triclinic CuNi7Ta16O48 (space group P-1)
functional: r²SCAN+U
remark: the magnetic order is undecided
maximum local magnetic moment: 1.71 μB
μ_0M: 0.01 T
E(lowest non-FM order) − E(FM): -3 meV per magnetic atom